Crystal & Space group & Case & Functional & Result \\
\hline
rhombohedral BiAlO$_3$ & No. 161 & $\mathrm{Ti_{Bi}}$ defect, on 1 of 8 sublattice sites & HSE06 & theoretical electronic gap between occupied and empty levels 2.877 eV; total magnetic moment per cell 1 μ_B; largest single-site spin moment (m$_{max}$) 0.889 μ_B \\
BaInCrF$_6$ & No. 156 & neutral $\mathrm{V_{Cr}}$ defect, 54 atoms per supercell & r2SCAN+rVV10 & total magnetic moment per cell 18 μ_B; largest single-site spin moment (m$_{max}$) 2.588 μ_B \\